Simulation summary

CrV2S4 (space group P-1) by DFT (PBEsol) → total magnetic moment per atom 0.0 μ_B/atom
D019 MoCo3 (space group P63/mmc), -0.5% biaxial strain in the (0001) plane by DFT (PBEsol) → total magnetic moment per atom 0.2 μ_B/atom
CrIn12 (space group Im-3) by DFT (LDA) (remark: not the ground state) → total magnetic moment per atom 0.3 μ_B/atom
Hf2ZrCo9 (space group R-3m) by DFT (PBEsol) → average volume per atom 12 Å³/atom
Y2Hf3NbRh6 (space group I4mm) by DFT (r2SCAN) → D(E) averaged from about 0.4 eV below to about 0.4 eV above EF 0.734 states/eV per atom
Nb3Mo5 (space group P4/mmm) by PET-OMAD-S (machine-learned potential) → lowest zone-centre optic mode frequency (negative when imaginary) 67.95 cm-1
Ga4AlAs3Sb2 (space group Imm2) by DFT (PBEsol) (remark: doubtful: the gap is so narrow that the bands may be inverted) → average electron effective mass 0.02 m_0
Co3Pt2 (space group P-3m1), biaxially strained by -1.5% in the (0001) plane by SOGGA11 → total magnetic moment per atom 1.1 μ_B/atom
Ca2Ta2O7 (space group Fd-3m), -1% uniaxial strain along [110] by hybrid DFT (HSE06) → calculated Eg 3.8 eV
Ag2In2SnSb (space group R3m) by DFT (LDA) → ΔHf 0.0 eV atom⁻¹
Fe7Pt (space group Cmmm), ε_biax = +2% in the (010) plane, all other strains zero by DFT (PBEsol) → total magnetic moment per atom 2.2 μ_B/atom
GeSi4C2 (space group R3m), +1.5% biaxial strain in the (0001) plane by vdW-DF3-opt2 → D(E) averaged from about 0.4 eV below to about 0.4 eV above EF 0.164 states/eV per atom